Simulation summary

* Y₄NiPt₃ in Pmm2, #25, without spin polarization: r2SCAN density 9.56 g/cm³, cohesive energy 5.87 eV/atom, states at Fermi level 0.70 per eV per atom
* CuMn₂O₃ in Immm, #71: r2SCAN density 5.97 g/cm³, energy above competing phases 223 meV/atom, cohesive energy 4.65 eV/atom, states at Fermi level 0.24 per eV per atom
* Ti₆N in C2/m, #12: r2SCAN density 4.64 g/cm³, cohesive energy 5.25 eV/atom, states at Fermi level 0.881 per eV per atom
* R-phase BiFeO₃: r2SCAN+rVV10 density 8.48 g/cm³, energy above competing phases -2 meV/atom, cohesive energy 4.75 eV/atom [experimental value: density = 8.33 g/cm³ (rhombohedral R3c, powder, X-ray density, XRD Rietveld)]
* VIrSi in F-43m: r2SCAN+rVV10 density 9.72 g/cm³, cohesive energy 6.49 eV/atom
* Fe₅V₃O₁₂ in R3, #146: r2SCAN+U density 5.10 g/cm³, energy above competing phases 16 meV/atom
* Li3ZrPd4 in Im-3m: r2SCAN density 7.57 g/cm³, energy above competing phases 59 meV/atom, cohesive energy 3.85 eV/atom, states at Fermi level 0.62 per eV per atom
* Mn₂VO₄ in Imma, #74: r2SCAN+U density 4.69 g/cm³, energy above competing phases 14 meV/atom
* Si₂O₃Cl₂ in P321, #150: vdW-DF-cx density 1.75 g/cm³, energy above competing phases 29 meV/atom
* monoclinic SrBiO₃: r2SCAN density 7.39 g/cm³, energy above competing phases -6 meV/atom, cohesive energy 4.52 eV/atom
* Tl₂SeCl₆ in Fm3̄m, #225: r2SCAN+rVV10 density 4.97 g/cm³, energy above competing phases -31 meV/atom, cohesive energy 2.58 eV/atom
* Ca₂Ni₁₂As₇ in P6̄, #174: r2SCAN density 7.60 g/cm³, energy above competing phases 7 meV/atom, cohesive energy 4.30 eV/atom, states at Fermi level 0.71 per eV per atom
* Ca2SbF4 in R-3m: r2SCAN density 3.85 g/cm³, energy above competing phases 68 meV/atom, cohesive energy 5.03 eV/atom
* KNi₂AlO₆ in C2/m, #12: r2SCAN+rVV10 density 3.66 g/cm³, cohesive energy 4.95 eV/atom
* YTaO4 in I41/amd: PBE density 6.19 g/cm³, energy above competing phases 99 meV/atom, cohesive energy 7.30 eV/atom [experimental value: YTaO4 (phase not stated): density = 7.5 g/cm³ (Nb-activated phosphor)]
* KNaMn₂As₂ in P4/nmm, #129: r2SCAN density 3.93 g/cm³, energy above competing phases 5 meV/atom, cohesive energy 3.04 eV/atom
* Lu₂Rh₃Ge in P6₃/mmc, #194: r2SCAN density 11.90 g/cm³, energy above competing phases 16 meV/atom, cohesive energy 5.75 eV/atom, states at Fermi level 0.57 per eV per atom
* BaCa3Cu in Cmcm: r2SCAN density 2.69 g/cm³, energy above competing phases 23 meV/atom, cohesive energy 2.46 eV/atom, states at Fermi level 0.88 per eV per atom
* RbCoO2 in I-42d: r2SCAN+U density 4.56 g/cm³ [experimental value: RbCoO2 (orthorhombic, Pbca): density = 4.46 g/cm³ (powder, directly measured, not X-ray density)]
* YHg in Pm3̄m, #221, without spin polarization: r2SCAN density 9.45 g/cm³, cohesive energy 2.88 eV/atom, states at Fermi level 0.67 per eV per atom
* NaVO₃ in P2₁/m, #11, without spin polarization: r2SCAN density 2.81 g/cm³, cohesive energy 5.34 eV/atom [experimental value: NaVO3 (β, metamunirite, Pnma): density = 2.92 g/cm³ (calculated from unit cell, X-ray)]
* Mg7Si2Te3 in Imm2: PBE density 2.97 g/cm³, cohesive energy 2.70 eV/atom
* MoO(PO₄) in P4/n, #85: r2SCAN+U density 4.18 g/cm³, energy above competing phases -25 meV/atom [experimental value: density = 4.19 g/cm³ (single crystal, X-ray density, X-ray diffraction)]
* CrVO4 in Cmm2: r2SCAN+U density 4.66 g/cm³